Formula	Space group	System	Theory	Nearest-neighbor Ti-Si distance (charge state 0) [Å]	Δr(Ti) from the lattice site, q = 0 [Å]	Nearest-neighbor Ti-Si distance (charge state -1) [Å]	Δr(Ti) from the lattice site, q = -1 [Å]
4H-SiC	P63mc	Ti on C's site, on the 2b site with 4 Si neighbours at a mean 1.88 Å	HSE06	2.17	1.27	2.17	1.17